Calculated properties

formula & symmetry & case & method & remark & CBM effective mass [mₑ] \\
\hline
Lu2ZnS4 & No. 227 & keeping the Lu2CdS4 lattice & DFT (PBE) & - & 0.20 \\
Bi4PO4Br & No. 12 & - & DFT (PBEsol) & doubtful: the gap is so narrow that the bands may be inverted & 0.14 \\
SnGeSi2O8 & Pmmm & +1.5% uniaxial strain along [010], other dimensions held & DFT (PBEsol) & - & 0.28 \\
Cu2InGaO4 & No. 187 & - & BLYP+D3(BJ) & - & 0.44 \\